formula; case; theory; remark; oxygen-17 quadrupolar coupling C_Q [MHz]
InGaZnO4 in the amorphous phase; "O atom (bonded to 2 Ga and 1 Zn; 3.02 Å from the defect) at interstitial H (charge +1; as a hydroxyl; nearest metals Ga at 2.4 Å, Zn at 2.6 Å, Ga at 2.6 Å, Ga at 3.1 Å and Zn at 3.1 Å)"; LAK on r2SCAN geometries; "such values missed their lab check; a learned potential made the glass"; 4.61